Computed values

According to B3LYP, MgCd2Zn3O6 in C2, #5 (remark: doubtful: it includes the strain energy of another functional's geometry) has a ΔH_mix relative to CdZnO2 (P-4m2) and MgZnO2 (P-4m2) of 6.355 meV/atom.